## Hf3N(11-20) surface (space group R-3c, #167), 11.0 Å slab
r2SCAN+SOC results
DOS within ~0.2 eV of E_F: 0.731 states/eV per atom

## CoFe(110) surface (space group Pm-3m, #221), 7.9 Å slab
PBEsol results
DOS within ~0.2 eV of E_F: 0.701 states/eV per atom
spin polarization near the Fermi level: -56.51 %
maximum local spin moment: 2.822 μ_B
magnetocrystalline anisotropy energy E_MCA (positive favors an easy axis): 0.031 meV per atom
MCA energy per film area (positive: easy axis, negative: easy plane): 0.356 mJ/m²
orbital magnetic moment of the most magnetic element: 0.058 μ_B

## La3Zn2Al(110) surface (space group P4/mmm, #123), 7.8 Å slab
optB88-vdW results
remark: doubtful
DOS within ~0.2 eV of E_F: 0.899 states/eV per atom

## CaAu2Zn5(010) surface (space group Immm, #71), 11.1 Å slab
r2SCAN+SOC results
DOS within ~0.2 eV of E_F: 0.372 states/eV per atom

## Ba5Ag(110) surface (space group P4/mmm, #123), 5.9 Å slab
HSE06 results
DOS within ~0.2 eV of E_F: 1.039 states/eV per atom

## TiPdSi (space group P-62m), (10-10) surface, 14.7 Å film
HSE06 results
DOS within ~0.2 eV of E_F: 0.465 states/eV per atom

## CrPd2Au6(100) surface (space group C2/m, #12), 11.5 Å slab
HSE06 results
remark: not the ground state
DOS within ~0.2 eV of E_F: 0.255 states/eV per atom
spin polarization near the Fermi level: 18.88 %
maximum local spin moment: 3.944 μ_B

## YRhNiB2C(100) surface (space group I-4m2, #119), 3.6 Å slab
PBEsol results
DOS within ~0.2 eV of E_F: 0.480 states/eV per atom

## Mg2Ga (space group P-62m, #189)
HSE06 results
DOS within ~0.2 eV of E_F: 0.259 states/eV per atom

## BaRuPtO6 (space group P312)
HSE06 results
DOS within ~0.2 eV of E_F: 0.278 states/eV per atom
spin polarization near the Fermi level: 99.99 %
maximum local spin moment: 1.502 μ_B

## PtPb2 (space group I4/mcm), (100) surface, 7.0 Å film
HSE06 results
remark: doubtful
DOS within ~0.2 eV of E_F: 0.311 states/eV per atom

## TiCo, (001)-cut slab, thickness ≈ 8 Å, Ni substituted for the outermost Co
HSE06 results
DOS within ~0.2 eV of E_F: 0.546 states/eV per atom

## Y4InSe3(100) surface (space group I4/mmm, #139), 8.7 Å slab
PBEsol results
remark: doubtful
DOS within ~0.2 eV of E_F: 0.377 states/eV per atom

## ZrPd2Al5 (space group I4/mmm, #139)
OFR2 results
DOS within ~0.2 eV of E_F: 0.203 states/eV per atom

## TiAuAl, (11-20)-cut slab, thickness ≈ 11 Å, Ga substituted for the outermost Al
HSE06 results
DOS within ~0.2 eV of E_F: 0.341 states/eV per atom
spin polarization near the Fermi level: -8.82 %
maximum local spin moment: 1.094 μ_B

## SrY4Rh5(110) surface (space group P4/mmm, #123), 9.6 Å slab
EV93 results
remark: doubtful
DOS within ~0.2 eV of E_F: 0.653 states/eV per atom

## Ta5Ga3, (100)-cut slab, thickness ≈ 10 Å, In substituted for the outermost Ga
PBEsol results
DOS within ~0.2 eV of E_F: 0.792 states/eV per atom

## Ti3CN2 (space group P4/nmm), (001) surface, 12.7 Å film
BEEF-vdW results
DOS within ~0.2 eV of E_F: 0.360 states/eV per atom

## TaNbCrRu, (110)-cut slab, roughly 11 angstroms thick
PBEsol results
DOS within ~0.2 eV of E_F: 0.999 states/eV per atom

## La2PtSe(11-20) surface (space group P63/mmc, #194), 8.2 Å slab
vdW-DF2 results
DOS within ~0.2 eV of E_F: 0.512 states/eV per atom

## Mg2AuSn (space group P4/mmm)
HSE06 results
remark: doubtful
DOS within ~0.2 eV of E_F: 0.303 states/eV per atom

## Ti4In (space group Immm)
LDA results
DOS within ~0.2 eV of E_F: 1.244 states/eV per atom

## ZrAu2, (100)-cut slab, thickness ≈ 7 Å, Cu substituted for the outermost Au
BLYP results
DOS within ~0.2 eV of E_F: 0.821 states/eV per atom
maximum local spin moment: 0.000 μ_B

## TiNbGe (space group P4/nmm, #129)
HSE06 results
DOS within ~0.2 eV of E_F: 0.461 states/eV per atom